DFT results

compound, system, method, remark, Co 2p3/2 core-level shift with respect to the substrate line [eV]
pristine cobalt (0001) substrate, "surface Co atom (bonded to 9 Co, and to F of the adsorbate; level with the adsorbate-free surface's top heavy atom; one of 6 alike) beside the adsorbed product of the step WF5* → WF4* + F* (earlier: WF6 dissociates at its bond to F), 1.19 nm⁻² coverage", PBEsol ΔSCF on r²SCAN+rVV10 geometries, "its lab check passed, but had no case like this; the product may have lower forms; about the mean of a spin-split line", -0.21